Calculated properties

Q: What does ωB97X-V give for the product complex of the gas-phase ligand exchange WH2(O)F2 + BH3 → WH3(O)F + BH2F (singlet)?
A: The tungsten–boron interatomic distance for the additional bond joining the reactants is 2.58 Å, the W–B Mayer BO (additional inter-reactant bond) is 0.20, the tungsten–hydrogen interatomic distance for the additional bond joining the reactants is 1.87 Å, the W–H Mayer BO (additional inter-reactant bond) is 0.44, the fluorine–boron interatomic distance for the additional bond joining the reactants is 1.50 Å and the F–B Mayer BO (additional inter-reactant bond) is 0.70.

Q: What does TASK on r2SCAN geometries give for Si-doped BAs (F-43m, 5.7×10²⁰ cm⁻³, 1.56% of As sites substituted) (periodically repeated neutral dopants, lattice constants fixed at the undoped r2SCAN values, no SOC) (remark: not checked against measurements)?
A: The v$_{doped}$/v$_{undoped}$ (band velocity at the Fermi surface, supercell folding corrected) is 0.98, the spectral weight of the unfolded band at the Fermi surface is 97 %, the projection of the band onto Si atoms at the Fermi surface is 1.9 % and the band weight on replaced host atom (undoped, at FS) is 0.9 %.

Task: estimate the ωB97M-V//ωB97X-D3(BJ) result for the gas-phase ion-pair formation e⁻ + Ti(MeCp)H3 → Ti(MeCp)H2⁺ (rearranged) + H⁻ + e⁻ (remark: not checked against measurements; unsure, as CCSD(T) disagrees).
Answer: thermodynamic energy threshold E$_{thr}$ at 0 K 7.86 eV

Task: estimate the LAK on r2SCAN geometries result for an O atom (bonded to 2 In and 1 Ga; 2.63 Å from the defect) at an O vacancy holding one H (charge +1; as H on metal; the missing O was bonded to 4 In; nearest metals In at 2.0 Å, In at 2.3 Å, In at 2.4 Å, In at 2.5 Å and In at 3.3 Å) in amorphous In-Ga oxide (In:Ga = 2:1) (remark: such values missed their lab check; a learned potential made the glass; includes a lasting rearrangement of the glass).
Answer: ¹⁷O quadrupolar coupling constant C_Q 4.15 MHz

Task: estimate the harmonic transition-state theory on optB88-vdW//rev-vdW-DF2 result for *SiH$_{4}$ → *SiH$_{3}$ + *H on Ru(0001) predosed with chlorine to 6.9 atoms nm⁻² (periodic surface cell of 1.02 square nanometres) (remark: the same calculation in rev-vdW-DF2 missed its lab check on clean surfaces' barriers).
Answer: log10(k$_{rev}$/s⁻¹) at 300 °C, per site at unit coverages 9.8

Task: estimate the RPBE//r2SCAN+rVV10 result for the reaction Si2Cl6(g) → Si2Cl5* + Cl* (dissociative adsorption) at two bonded surface atoms (bare Ge and bare Ge) on otherwise H-terminated Ge(110) (1.36 nm² simulation cell) (remark: r2SCAN+rVV10 missed its lab check on barriers).
Answer: ΔE‡ (from the adsorbed state) 0.67 eV, energy of the transition state above the separated reactants 1.03 eV, reverse activation energy 1.02 eV and overall barrier height, largest energy difference between any state and a later, higher one 1.03 eV

Q: What does DFT (r2SCAN) give for a rhenium atom occupying an yttrium lattice site in β-YF$_{3}$ (remark: this charge state isn't settled)?
A: The d$_{NN}$(Re–F) at q = +1 is 1.97 Å, the Re dopant offset from the lattice site at q = +1 is 0.45 Å, the d$_{NN}$(Re–F) at q = 0 is 2.01 Å, the Re dopant offset from the lattice site at q = 0 is 0.59 Å, the d$_{NN}$(Re–F) at q = -3 is 2.07 Å and the Re dopant offset from the lattice site at q = -3 is 1.18 Å.

Task: estimate the HSE06 ΔSCF on r2SCAN+rVV10 geometries result for a C atom (in C8H26N4Sn; bonded to 3 H and N; one of 8 alike) of reacted Sn(NMe2)4 (turned into C8H26N4Sn (with H2 from the slab, on Ge)) on Si0.5Ge0.5(100), with OH on each dimer's Si and H on its Ge, on alternate sides of the row (coverage 0.82 per nm²) (remark: not checked against measurements; one random arrangement of the alloy; other products may be lower).
Answer: shift in C 1s binding energy from that of C bonded to 3 H and N in tetrakis(dimethylamido)tin(IV) vapour -0.87 eV

Task: estimate the r2SCAN on r2SCAN+rVV10 geometries result for a surface Hf atom (bonded to 6 O; 1.7 Å below the adsorbate-free surface's top heavy atom; one of 3 alike) beside reacted SiH2 (turned into H3OSi (with OH from the slab, on O)) on non-crystalline HfO$_{2}$ carrying 6.7 OH per nm² of surface (surface coverage 0.84 nm⁻²) (remark: one small patch, and a learned potential made the glass; other products may be lower).
Answer: Bader effective charge of hafnium in the ground state 2.09 e and spread of the Hf 4f7/2 initial-state shifts across like atoms (highest minus lowest) 0.07 eV

Q: What does harmonic transition-state theory on r2SCAN+rVV10//rev-vdW-DF2 give for cyclo[C(CF$_{3}$)CHC(CF$_{3}$)OSiHO]* → cyclo[C(CF$_{3}$)CHC(CF$_{3}$)OSiO]* + H* on Cu(111) (remark: the same calculation in rev-vdW-DF2 missed its lab check on barriers)?
A: The log10(k$_{1}$/s⁻¹), forward step, T = 200 °C is 8.4, the log10(k$_{1}$/s⁻¹), forward step, T = 300 °C is 9.4, the log10(k$_{1}$/s⁻¹), forward step, T = 400 °C is 10.1 and the log10(k$_{rev}$/s⁻¹) at 300 °C, per site at unit coverages is 11.3.

Task: estimate the r2SCAN on HSE06 geometries result for a sulfur atom occupying an oxygen lattice site in baddeleyite (ZrO$_{2}$) (charge +3, spin 1/2, on the O site with 3 Zr at a mean 2.09 Å, about C1 symmetry, nucleus: O with 4 Zr at 2.07 to 2.30 Å, 2.61 Å from the atom with the most spin) (remark: this charge is never the stable one; in a test radical the isotropic part was over 25% off the all-electron value).
Answer: ¹⁷O Fermi contact term -5.54 MHz and anisotropic part b of the ¹⁷O hyperfine interaction (A∥ = a$_{iso}$ + 2b) -2.89 MHz

Task: estimate the ωB97M-V/SMD//B3LYP-D4 result for the aqueous cleavage of the Si-O bond of the silicon oxynitride cluster model Si(NH$_{2}$)$_{3}$-OSiH$_{3}$ by two HF (extra explicit H2O: 3, etchant: 1 mol/L, preassociated, mechanism: associative) (remark: this method missed its lab check).
Answer: Gibbs free energy of the third intermediate (adduct) relative to the separated reactants at 25 °C -112.5 kJ mol⁻¹, ΔG(isolated reactants → Si–O cleavage TS4) at 25 °C -36.6 kJ mol⁻¹ and Gibbs free energy of the product complex relative to the separated reactants at 25 °C -88.9 kJ mol⁻¹

Q: What does RPBE//rev-vdW-DF2 give for the reaction CpH* → (Cp)* + H* on Al-terminated D023-ZrAl3(110)?
A: The activation barrier relative to the adsorbed reactant is 0.99 eV and the apparent activation barrier, referenced to the gas-phase reactant is 0.62 eV.

Q: What does DFT (r2SCAN) give for interstitial C near the interface of Al2O3 on 4H-SiC(0001) (1.7 Å into the 4H-SiC from interface 2, the C face, (000-1), of 4H-SiC against Al2O3, bonded to 2 C at charge +2, bonded to 2 C + 1 Si at charge -2, Fermi level at the VBM of 4H-SiC, against graphite) (remark: one site in one model; includes a wider rearrangement of the stack; the defect moves or rebonds away from this site; not converged with the cell's size; not checked against measurements)?
A: The formation energy, charge state +2 is 1.08 eV, the formation energy, charge state +1 is 2.31 eV, the formation energy, charge state 0 is 2.59 eV, the formation energy, charge state -1 is 3.87 eV and the formation energy, charge state -2 is 6.19 eV.

Task: estimate the rev-vdW-DF2 result for an ordered monolayer of the thiol C6H6S (R-SH → RS* + H*, R = phenyl, H* on a surface anion) on bare β-Ga2O3(010) (1.46 molecules per nm², 1 per cell) (remark: this kind of calculation missed its lab check; such changes were mostly too negative).
Answer: work function shift ΔΦ on coating (vacuum-level step, excluding band bending) -1.12 eV

Q: What does HISS give for interstitial oxygen near the Si(001)/SiO$_{2}$ interface (model 2) (5.7 Å into the amorphous SiO2 from interface 2, bonded to 1 O + 1 Si at charge 0, bonded to 2 Si at charge -2, Fermi level at the VBM of Si, against O2 molecules) (remark: one site in one model; not checked against measurements)?
A: The formation energy, charge state 0 is 1.58 eV, the formation energy, charge state -1 is 2.77 eV and the formation energy, charge state -2 is 3.48 eV.

Q: What does hybrid DFT (HSE06) give for O-vacancy defect near the interface between HfO$_{2}$ and GaN(0001) (a-HfO$_{2}$/GaN(000$\bar{1}$) N-face, interface 2, 1.9 Å into the a-HfO$_{2}$, site bonded to 2 Hf) (remark: one site in one model; a nearby site is lower; a lower state of another sort isn't counted; includes a wider rearrangement of the stack; not converged with the cell's size; a lower structure may be missing; this method missed its lab check)?
A: The U_eff (q = +1) is -0.48 eV.

Q: What does rev-vdW-DF2 give for a parallel bilayer of GaSe-type AlS on GaS in AbbA BccB stacking (sites labeled bottom to top, uppercase for anions and lowercase for cations, strained to the same lattice parameter) (remark: not checked against measurements)?
A: The energy of the valence band top measured from the vacuum level above is -6.167 eV and the conduction-band minimum (CBM) measured from the upper-surface vacuum level is -4.333 eV.

Q: What does rev-vdW-DF2 give for the reaction PF3* → PF2* + F* on Ni/Si-terminated NiSi(010) (axes b < a < c) (remark: not checked against measurements)?
A: The ΔE$_{rxn}$ (species adsorbed separately) is -1.08 eV.

Q: What does HISS give for a Si vacancy near the interface of Si3N4 on Si(001) (9.3 Å into the Si from interface 1, at a site bonded to 4 Si) (remark: one site in one model; a nearby site is lower; a lower state of another sort isn't counted; the defect moves or rebonds away from this site; the same calculation in HSE06 missed its lab check)?
A: The Fermi energy relative to the Si VBM at which charge states 0 and -1 are equally stable is 0.75 eV.

Q: What does r2SCAN+rVV10 give for a near-interfacial O vacancy in the am-Al$_{2}$O$_{3}$/SnO(001) heterostructure (2.7 Å into the SnO from interface 1, total charge 0, reaction: the O vacancy + H2 → 2 H on its cations) (remark: one path at one site in one model; not checked against measurements)?
A: The activation energy of the forward reaction is 1.06 eV, the reverse activation energy is 0.93 eV and the ΔE = E$_{final}$ − E$_{initial}$ is 0.14 eV.

Task: estimate the PBE0-D3(BJ)/SMD//B3LYP-D4 result for the aqueous cleavage of the In-O bond of In(OH)2(H2O)-OSi(OH)3 (a cluster model of a silicate of In) by H2O2 (keeping its O-O bond) (3 further explicit waters, etchant at 1 mol/L, a path on which the metal first binds the new group) (remark: this method missed its lab check; includes the metal's uptake of water; the metal may hold too few waters; forms with a further bridge, which can be much lower, were left out).
Answer: reactant-complex free energy at 25 °C, referenced to the free reactants -29.4 kJ mol⁻¹, Gibbs free energy change at 25 °C from the separated reactants to transition state 1 (In-O bond-forming step) -7.1 kJ mol⁻¹, relative Gibbs energy of intermediate 1 (bond intact, new group other than H2O on the metal center, 25 °C, separated reactants = 0) -10.0 kJ mol⁻¹, TS2 free energy vs. free reactants (2 H transfers, 25 °C) -9.8 kJ mol⁻¹, ΔG of the second intermediate vs. separated reactants (bond intact, new ligand other than H2O on the metal, 25 °C) -19.9 kJ mol⁻¹ and free energy at 25 °C of the third activated complex (2 hydrogen transfers) with the separated reactants taken as zero -0.5 kJ mol⁻¹

Q: What does DFT (r2SCAN) give for the 13 O atoms (those within 4 Å of the defect) at an O vacancy (charge +2; the missing O was bonded to 2 In and 2 Zn; nearest metals Zn at 2.0 Å, In at 2.4 Å, Zn at 2.6 Å, In at 2.9 Å and Zn at 3.3 Å) in In-Zn-O in the amorphous phase (In:Zn at. ratio 1:5) (remark: not checked against measurements; a learned potential made the glass; without the cell's charged background, about 0.2 eV higher per unit of positive charge)?
A: The initial-state ⟨E$_{B}$(defect) − E$_{B}$(no defect)⟩ for the O 1s level of the same atoms is 0.25 eV.

Task: estimate the DFT (r2SCAN) result for an N vacancy with added 2 F near the interface of Si3N4 on the polar faces of Al0.25Ga0.75N (1.4 Å into the Al0.25Ga0.75N from interface 1, the metal face, (0001), of Al0.25Ga0.75N against Si3N4) (remark: one site in one model; a metastable level in HSE06; the same calculation in HSE06 missed its lab check).
Answer: 0/-1 trap level above the Al$_{0.25}$Ga$_{0.75}$N valence band edge 2.12 eV

Q: What does rev-vdW-DF2 give for interstitial nitrogen just below the aluminum-terminated (110) surface of Al$_{3}$Ta (N coverage 4.3 atoms/nm² (3 per cell), most weakly bound atom at its most stable site 2.15–5 Å below the surface, the rest staying adsorbed)?
A: The maximum host-atom displacement induced by all N atoms in the cell is 0.34 Å and the host-lattice strain energy per cell due to all N atoms is 1.21 eV.

Task: estimate the DLPNO-CCSD(T)/CBS//B3LYP-D4 plus ωB97M-V/SMD solvation result for the formation of HCl and SiH(OH)$_{2}$(OGeH$_{3}$) from HOCl and SiH(OH)$_{2}$(GeH$_{3}$) in aqueous solution (1 M undissociated species in pure water, implicit solvent only) (remark: checked against only a few measurements).
Answer: G(products) − G(reactants) at 25 °C -391.4 kJ mol⁻¹

Q: What does PW6B95-D3(BJ)//ωB97X-D3(BJ) give for the gas-phase metathesis reaction Ta(N(CH$_{3}$)$_{2}$)5 + Si$_{2}$H$_{6}$ ⟶ TaH(N(CH$_{3}$)$_{2}$)4 + CH$_{3}$N(CH$_{3}$)SiH$_{2}$SiH$_{3}$ (remark: not checked against measurements)?
A: The ΔH$_{rxn}$ at 298 K is 30.6 kJ mol⁻¹.

Task: estimate the r2SCAN+rVV10//rev-vdW-DF2 result for the reaction Sc(MeCp)3(g) + SiH2Cl2(g) → ScSi(s) + 3 cyclo[C(CH2)CHCHCHCH](g) + 3/2 H2(g) + 2 HCl(g) (remark: this method missed its lab check, putting depositions too far uphill).
Answer: electronic reaction energy ΔE$_{r}$ 7.77 eV, ΔG at 200 °C with each gas at 1 bar 4.25 eV, ΔG at 300 °C with each gas at 1 bar 3.63 eV and ΔG at 400 °C with each gas at 1 bar 3.01 eV

Q: What does rev-vdW-DF2 give for W(C$_{2}$H$_{4}$)Cl$_{5}$* → WCl$_{5}$* + C$_{2}$H$_{4}$* on W(110) (remark: this method puts whole depositions too far uphill)?
A: The ΔE$_{rxn}$ (species adsorbed separately) is -3.64 eV.

Task: estimate the r2SCAN+rVV10 result for a shorted capacitor of polar (Pca21) ZrO2 (001) between Ti-ended TiN(111) electrodes (10 cation planes thick, rock-salt TiN strained to fit the film, abrupt single-domain model, polarization counted from cubic fluorite) (remark: not checked against measurements).
Answer: out-of-plane strain ε$_{33}$ at the film's midplane (reference: bulk at the same in-plane lattice) 0.1 % and mean bulk cation–anion polar displacement along the out-of-plane direction 0.29 Å

Task: estimate the PBEsol ΔSCF on r2SCAN+rVV10 geometries result for a Cl atom (in Cl5Si2; bonded to Si; accepting an H bond from O; one of 4 alike) of the adsorbed product of the step O-H* + Si2Cl6 → O-Si(SiCl3)Cl2* + HCl (SiCl3 = trichlorosilyl) on (0001) face of hexagonal-phase La$_{2}$O$_{3}$ after hydroxylation, with OH at an areal density of 10.0 nm⁻² (surface coverage 0.83 nm⁻²) (remark: not checked against measurements; one of several forms of this termination; the surface is metastable, as it has a lower form; the product may have lower forms; a little less sure, as it converged slowly).
Answer: Cl 2p3/2 binding energy shift relative to Cl bonded to Si in gas-phase Si$_{2}$Cl$_{6}$ -3.34 eV

Task: estimate the LAK on r2SCAN geometries result for a Ga atom (bonded to 4 O; 3.61 Å from the defect) at an O vacancy (charge 0; the missing O was bonded to 3 Ga; nearest metals Ga at 1.4 Å, Ga at 1.6 Å, Ga at 2.6 Å, Ga at 3.3 Å and Ga at 3.3 Å) in Ga-Zn-O in the amorphous phase (Ga:Zn at. ratio 5:1) (remark: such values missed their lab check; a learned potential made the glass; includes a lasting rearrangement of the glass; the sign means little, as η is near 1).
Answer: C_Q (e²qQ/h) of ⁷¹Ga 12.5 MHz